MgZnPbSnTe4 (P2/m, #10) by DFT-PBEsol (remark: doubtful: the cell and its end members may not have kept one structure) -> alloy formation enthalpy from the P2/m parent compounds Mg2PbSnTe4 and Zn2PbSnTe4 7.832 meV/atom